Computed values

## cubic Sc6SnGeN (space group No. 216)
PBEsol+SOC results
density of states within about 0.2 eV of the Fermi energy: 1.007 states/eV per atom

## Ti2NbCo6Ni3 (space group R3m)
r²SCAN results
lattice parameter a: 5.075 Å
unit-cell parameter c: 18.44 Å
ρ: 8.701 g cm⁻³
⟨d_NN⟩: 2.443 Å
minimum first-shell distance around Ti: 2.477 Å
largest Ti–ligand distance in the first coordination shell: 2.605 Å

## cubic VMn2 (space group No. 227)
WC results
enthalpy of formation: -0.13 eV atom⁻¹

## tetragonal Ge2Sn3ZnO6 (space group No. 99)
rVV10 results
volume: 16.9 Å^3/atom

## monoclinic C5H4N2O2 (space group No. 11), at p = 2 GPa
r2SCAN+D3(BJ) results
largest O–ligand distance in the first coordination shell: 1.221 Å
volumetric strain: -9.050 %

## orthorhombic CrCo (space group No. 62), at p = 20 GPa
PBEsol+DMFT results
largest screened d-shell local moment in the paramagnetic phase: 0.325 μB
instantaneous d-shell moment (maximum over sites): 2.001 μB
mass enhancement factor: 1.366

## tetragonal Y2Co5P2 (space group No. 123), ε_biax = -1.5% in the (001) plane
MGGAC results
density of states within about 0.2 eV of the Fermi energy: 0.351 states/eV per atom
spin polarisation near the Fermi level: 5.93 %
largest local magnetic moment (spin contribution): 1.425 μB

## tetragonal ordered Cd0.6Hg0.4S0.6Te0.4 (space group No. 119)
r²SCAN results
volume: 29.3 Å^3/atom